* BN3Zr4 (I4/mmm, No. 139): r2SCAN+rVV10 theoretical density 6.90 g cm⁻³, cohesive energy (E_coh) 7.31 eV atom⁻¹, N(E_F) 0.252 per eV per atom